Within r2SCAN, Ti3GeO8 (P2/m) is found to have a shear modulus of 126 GPa and a Young's modulus E of 321 GPa.
orthorhombic Mn3FeGe2 (Amm2) was studied in r2SCAN, where its shear modulus equals 52 GPa and its Young's modulus E equals 133 GPa.
tetragonal Al2BiSb (I-42d) was studied in r2SCAN+rVV10, where its shear modulus equals 29 GPa and its Young's modulus E equals 74 GPa.
Within r2SCAN+rVV10, TiTe5 (Cmcm) is found to have a shear modulus of 11 GPa and a Young's modulus E of 30 GPa.
MgHgSe2 (Pmn21) was studied in r2SCAN, where its shear modulus equals 15 GPa and its Young's modulus E equals 42 GPa.
tetragonal In2GeSe (I-42d) was studied in r2SCAN+rVV10, where its shear modulus equals 22 GPa and its Young's modulus E equals 57 GPa.
triclinic Mo9Ni7P6 (P-1) was studied in r2SCAN, where its shear modulus equals 86 GPa and its Young's modulus E equals 232 GPa.
Fe2Ni3 (C2/m) was studied in r2SCAN, where its shear modulus equals 74 GPa and its Young's modulus E equals 198 GPa.
Within r2SCAN, B1 ZrN is found to have a shear modulus of 158 GPa and a Young's modulus E of 396 GPa. Experimentally, it has a shear modulus of 159 GPa (NaCl type) and a Young's modulus of 510 GPa (fcc).
Within r2SCAN, LaY2Au3 (Cmmm) is found to have a shear modulus of 26 GPa and a Young's modulus E of 71 GPa.
orthorhombic SiSe (Pnma) was studied in r2SCAN+rVV10, where its shear modulus equals 18 GPa and its Young's modulus E equals 42 GPa.
Within r2SCAN+rVV10, tetragonal ZrGeSb (P4/nmm) is found to have a shear modulus of 82 GPa and a Young's modulus E of 197 GPa.